Simulation summary

the gas-phase reaction Co(acac)3 → Co(acac)2 + acac (acac: acetylacetonato) was studied in PBE0-D3(BJ), where its d$_{reactant}$(Co-O), leaving ligand equals 1.875 angstrom, its Wiberg-Mayer bond order to the leaving group (total) equals 0.80, its Q$_{Bader}$(L), L = leaving ligand, reactant geometry equals -0.53 e and its vertical electronic dissociation energy (unrelaxed fragments) equals 327 kJ/mol.